Simulation summary

1. H3PO4-facilitated water attack on cluster-modeled SiGe (GeH(SiH3)2-SiH3) with Ge-Si bond rupture in an aqueous medium, 3 more waters included explicitly, 1 mol dm⁻³ etchant, proceeds directly with no adduct: PBE0-D3(BJ)/SMD//B3LYP-D4 (remark: this method missed its lab check) Gibbs energy of the reactant complex relative to the separated reactants (25 °C) 33.5 kJ/mol, Gibbs energy of the product complex relative to the separated reactants (25 °C) 51.3 kJ/mol
2. amorphous Si3N4 with 4.3 NH2 and 4.3 NH per nm², etch step (*N)3Si(NH2) + HCl(g) → (*N)2SiCl(NH2) + *NH (HCl breaking the Si-N back bond), initial d(Si–N) = 1.73, 1.73, 1.79, 1.79 Å at one Si site, 1.16 nm² supercell: r2SCAN+rVV10 (remark: one patch of a glass that a learned potential made; one site of one small amorphous model; the saddle covers only a later part of the step; the surface is metastable, as it has a lower form) zero-point correction to the activation barrier (from the adsorbed state) 0.01 eV, zero-point correction to the transition-state energy (relative to the separated reactants) 0.16 eV